DFT results

According to GGA-PBEsol, the (111) surface of antifluorite Mg2Ge in Fm-3m (11.0 Å film) has an ionisation energy of 3.3 eV.